Compound  Space group  System  observed  Theory  Remark  Result
Ga5In3Sb8  P3m1  -  -  PBEsol  -  stiffness matrix element C44 20.15 GPa; ν_H 0.280; empirically estimated Vickers hardness 3.667 GPa; polycrystalline longitudinal sound velocity 3.760 km/s; v_t (polycrystal) 2.079 km/s; Debye temperature (elastic) 220.0 K
Ti6ZnAs2  No. 189  -  -  AM05  -  mean density of states in a window of roughly ±0.2 eV centred on E_F 0.700 states/eV per atom
HfNbSnC  No. 164  -  -  HSE06  without LO-TO splitting  highest phonon wavenumber at q = 0 (without LO–TO splitting) 633 cm-1
Sr2CuInO3S  No. 129  (001) biaxial strain, ε = -0.8%  -  SevenNet-0 (machine-learned potential)  without LO-TO splitting  highest phonon wavenumber at q = 0 (without LO–TO splitting) 621 cm-1
SnCd3STe3  No. 6  -  -  HSE06  -  volume 28.2 Å³ per atom
InB4N4P  No. 160  -  -  r2SCAN  -  theoretical density 4.667 g/cm³; avg. NN distance r_NN 1.666 Å; cell parameter a 2.701 Å; unit-cell parameter c 41.39 Å; average distance from the In site to its 4 nearest neighbors 2.605 Å
Rb2KNa3F6  No. 5  -  -  PBEsol  -  one-third of the trace of the high-frequency dielectric tensor 2.009; orientationally averaged refractive index in the long-wavelength limit 1.417
SrCaAu2  Fm-3m  -  -  PBEsol  -  bulk resistivity at room temperature 12.7 μΩ-cm
Co2Al2GaSi  Imma  -  -  MACE-MPA-0 (machine-learned potential)  -  volume 13.9 Å³ per atom
PbSn2ZnTe4  C2/m  -  -  HSE06  -  formation enthalpy -0.29 eV/atom
Sr2AuAs  Fm-3m  -  -  PBEsol  -  lowest zone-center optical phonon frequency (negative if imaginary) 62.70 cm-1; isotropic average of the lattice thermal conductivity tensor at 300 K 1.224 W/m-K; isotropic average of the lattice thermal conductivity tensor at 300 K in the absence of isotopic disorder 1.225 W/m-K
Y2RhSi  No. 38  -  -  MACE-MPA-0 (machine-learned potential)  -  formation enthalpy -0.86 eV/atom
B5Al3P5As3  No. 156  -  -  r2SCAN  -  theoretical density 3.428 g/cm³; avg. NN distance r_NN 2.086 Å; cell parameter a 3.482 Å; unit-cell parameter c 23.75 Å; average distance from the B site to its 4 nearest neighbors 2.089 Å
Sr5AsP7  No. 8  -  -  PET-OMat-S (machine-learned potential)  -  formation enthalpy -0.87 eV/atom
R-Nb2O5  C2/m  -2% uniaxial strain along [010]  Nb2O5 (phase not stated): band gap 3.4 eV (n-type)  DD-r2SCANH  -  computed energy gap 4.56 eV
AgTaCl6  No. 148  -  -  PET-OMAD-S+D3(BJ) (machine-learned potential)  -  formation enthalpy -1.19 eV/atom